Relaxed structures from a DFT study of Mo(PF3)6 adsorbed on Si-terminated tetragonal MoSi2(112) precovered with 1.8 PF3 per nm²

They can include metastable forms and reference structures, such as a clean host or a free molecule. Learned potentials proposed many of the starting structures, and made any amorphous part.

A slab (F27Mo33P9Si80), relaxed in rev-vdW-DF2 with the first 64 atoms held:
149
Lattice="12.8556 0 0 -0.0108 12.8556 0 0 0 30" pbc="T T F"
Si 0.033 0.033 6
Si 6.461 0.033 6
Si 3.244 3.247 6
Si 9.672 3.247 6
Si 0.028 6.461 6
Si 6.456 6.461 6
Si 3.239 9.675 6
Si 9.667 9.675 6
Si 4.03 0.817 6.673
Si 10.458 0.817 6.673
Si 0.814 4.031 6.673
Si 7.242 4.031 6.673
Si 4.025 7.245 6.673
Si 10.453 7.245 6.673
Si 0.808 10.459 6.673
Si 7.236 10.459 6.673
Mo 1.63 1.631 7.321
Mo 8.058 1.631 7.321
Mo 4.841 4.845 7.321
Mo 11.269 4.845 7.321
Mo 1.624 8.059 7.321
Mo 8.052 8.059 7.321
Mo 4.836 11.273 7.321
Mo 11.263 11.273 7.321
Si 5.657 2.445 7.968
Si 12.085 2.445 7.968
Si 2.44 5.659 7.968
Si 8.868 5.659 7.968
Si 5.652 8.873 7.968
Si 12.079 8.873 7.968
Si 2.435 12.087 7.968
Si 8.863 12.087 7.968
Si 0.015 0.015 8.641
Si 6.443 0.015 8.641
Si 3.226 3.229 8.641
Si 9.654 3.229 8.641
Si 0.01 6.443 8.641
Si 6.438 6.443 8.641
Si 3.221 9.657 8.641
Si 9.649 9.657 8.641
Mo 4.042 0.829 9.289
Mo 10.47 0.829 9.289
Mo 0.826 4.043 9.289
Mo 7.253 4.043 9.289
Mo 4.037 7.257 9.289
Mo 10.465 7.257 9.289
Mo 0.82 10.471 9.289
Mo 7.248 10.471 9.289
Si 1.642 1.643 9.937
Si 8.069 1.643 9.937
Si 4.853 4.857 9.937
Si 11.281 4.857 9.937
Si 1.636 8.071 9.937
Si 8.064 8.071 9.937
Si 4.847 11.285 9.937
Si 11.275 11.285 9.937
Si 5.639 2.427 10.609
Si 12.066 2.427 10.609
Si 2.422 5.641 10.609
Si 8.85 5.641 10.609
Si 5.633 8.855 10.609
Si 12.061 8.855 10.609
Si 2.417 12.069 10.609
Si 8.845 12.069 10.609
Mo 0.034 0.029 11.254
Mo 6.448 0.017 11.287
Mo 9.666 3.24 11.254
Mo 3.226 3.251 11.314
Mo 0.032 6.438 11.3
Mo 6.44 6.457 11.256
Mo 3.234 9.661 11.254
Mo 9.66 9.659 11.268
Si 4.031 0.825 11.828
Si 7.235 4.035 11.846
Si 10.45 7.236 11.815
Si 0.804 10.46 11.847
Si 10.446 0.81 11.85
Si 0.784 4.059 11.853
Si 4.028 7.253 11.898
Si 7.254 10.463 11.863
Si 1.64 1.552 12.629
Si 8.093 1.629 12.721
Si 11.259 4.805 12.721
Si 4.867 4.862 12.738
Si 8.063 8.05 12.707
Si 1.644 8.067 12.743
Si 4.84 11.239 12.658
Si 11.287 11.276 12.737
Mo 5.64 8.859 13.141
Mo 5.634 2.406 13.173
Mo 12.025 2.369 13.155
Mo 8.831 5.617 13.177
Mo 12.049 8.855 13.153
Mo 2.402 12.036 13.182
Mo 8.824 12.041 13.172
Mo 2.366 5.619 13.349
Si 3.269 9.631 13.85
Si 6.541 0.026 13.89
Si 3.374 3.202 13.908
Si 9.716 3.195 13.859
Si 6.503 6.406 13.855
Si 12.835 6.478 13.862
Si 9.695 9.642 13.865
Si 0.057 12.839 13.852
Si 1.03 3.462 14.241
Si 4.237 0.48 14.316
Si 10.56 0.564 14.349
Si 7.378 3.781 14.32
Si 10.477 7.133 14.32
Si 0.89 10.251 14.332
Si 4.253 7.2 14.422
Si 7.312 10.262 14.369
P 2.363 5.798 15.728
F 1.258 4.932 16.543
F 2.023 7.141 16.51
F 3.559 5.283 16.649
P 4.335 0.808 16.668
P 10.832 7.17 16.655
F 8.334 1.643 16.865
F 9.893 10.615 17.146
F 12.41 11.928 17.111
F 12.7 1.434 17.313
F 3.043 1.459 17.282
F 10.252 2.999 17.269
F 11.135 5.776 17.305
F 5.436 1.626 17.434
F 11.918 8.05 17.37
F 7.807 11.732 17.447
F 9.568 7.573 17.497
F 4.365 12.331 17.499
P 9.299 2.018 18.054
P 12.22 0.212 18.184
P 9.134 11.448 18.253
F 8.378 3.119 18.719
F 0.705 12.835 18.973
F 8.599 10.219 19.095
Mo 10.212 0.334 19.452
F 6.848 0.514 19.988
F 11.801 10.262 20.132
P 8.239 0.501 20.742
F 12.743 2.308 20.697
F 10.691 3.508 20.674
P 11.195 2.017 20.791
P 11.156 11.525 20.835
F 8.003 1.782 21.634
F 12.376 11.895 21.765
F 7.869 12.272 21.826
F 10.296 10.755 21.905
F 11.098 1.882 22.361

A slab (F9Mo32P3Si80), relaxed in rev-vdW-DF2 with the first 64 atoms held:
124
Lattice="12.8556 0 0 -0.0108 12.8556 0 0 0 30" pbc="T T F"
Si 0.033 0.033 6
Si 6.461 0.033 6
Si 3.244 3.247 6
Si 9.672 3.247 6
Si 0.028 6.461 6
Si 6.456 6.461 6
Si 3.239 9.675 6
Si 9.667 9.675 6
Si 4.03 0.817 6.673
Si 10.458 0.817 6.673
Si 0.814 4.031 6.673
Si 7.242 4.031 6.673
Si 4.025 7.245 6.673
Si 10.453 7.245 6.673
Si 0.808 10.459 6.673
Si 7.236 10.459 6.673
Mo 1.63 1.631 7.321
Mo 8.058 1.631 7.321
Mo 4.841 4.845 7.321
Mo 11.269 4.845 7.321
Mo 1.624 8.059 7.321
Mo 8.052 8.059 7.321
Mo 4.836 11.273 7.321
Mo 11.263 11.273 7.321
Si 5.657 2.445 7.968
Si 12.085 2.445 7.968
Si 2.44 5.659 7.968
Si 8.868 5.659 7.968
Si 5.652 8.873 7.968
Si 12.079 8.873 7.968
Si 2.435 12.087 7.968
Si 8.863 12.087 7.968
Si 0.015 0.015 8.641
Si 6.443 0.015 8.641
Si 3.226 3.229 8.641
Si 9.654 3.229 8.641
Si 0.01 6.443 8.641
Si 6.438 6.443 8.641
Si 3.221 9.657 8.641
Si 9.649 9.657 8.641
Mo 4.042 0.829 9.289
Mo 10.47 0.829 9.289
Mo 0.826 4.043 9.289
Mo 7.253 4.043 9.289
Mo 4.037 7.257 9.289
Mo 10.465 7.257 9.289
Mo 0.82 10.471 9.289
Mo 7.248 10.471 9.289
Si 1.642 1.643 9.937
Si 8.069 1.643 9.937
Si 4.853 4.857 9.937
Si 11.281 4.857 9.937
Si 1.636 8.071 9.937
Si 8.064 8.071 9.937
Si 4.847 11.285 9.937
Si 11.275 11.285 9.937
Si 5.639 2.427 10.609
Si 12.066 2.427 10.609
Si 2.422 5.641 10.609
Si 8.85 5.641 10.609
Si 5.633 8.855 10.609
Si 12.061 8.855 10.609
Si 2.417 12.069 10.609
Si 8.845 12.069 10.609
Mo 0.036 0.029 11.254
Mo 6.454 0.016 11.259
Mo 9.671 3.236 11.259
Mo 3.232 3.253 11.298
Mo 0.043 6.435 11.303
Mo 3.246 9.671 11.263
Mo 9.647 9.663 11.261
Mo 6.415 6.467 11.361
Si 10.455 7.238 11.812
Si 3.939 7.337 11.797
Si 4.041 0.802 11.881
Si 10.469 0.813 11.862
Si 0.779 4.036 11.86
Si 7.27 4.022 11.889
Si 0.816 10.447 11.865
Si 7.246 10.473 11.908
Si 1.65 1.556 12.633
Si 4.882 4.684 12.576
Si 8.095 1.617 12.693
Si 11.283 4.803 12.703
Si 8.087 8.09 12.675
Si 4.844 11.269 12.722
Si 11.285 11.281 12.72
Si 1.628 8.077 12.806
Mo 8.855 12.071 13.133
Mo 5.636 2.364 13.174
Mo 12.03 2.372 13.155
Mo 8.877 5.603 13.16
Mo 12.043 8.855 13.153
Mo 2.39 12.046 13.165
Mo 2.341 5.578 13.349
Mo 5.624 8.86 13.321
Si 0.025 0.002 13.848
Si 12.823 6.489 13.848
Si 3.176 9.661 13.848
Si 6.493 12.838 13.849
Si 3.36 3.146 13.898
Si 9.738 3.211 13.867
Si 9.697 9.629 13.861
Si 6.773 6.495 14.024
Si 4.505 6.634 13.975
Si 1.034 3.424 14.286
Si 10.509 7.1 14.326
Si 4.17 0.501 14.41
Si 10.476 0.655 14.409
Si 7.428 3.649 14.392
Si 0.706 10.449 14.391
Si 7.448 10.477 14.459
P 2.198 5.88 15.683
P 5.595 9.016 15.711
F 1.976 7.312 16.318
F 4.553 8.066 16.483
F 5.169 10.329 16.493
F 1.083 5.152 16.577
F 3.412 5.429 16.609
F 6.814 8.569 16.64
P 10.823 6.97 16.651
F 10.848 5.502 17.194
F 12.03 7.588 17.44
F 9.633 7.546 17.494
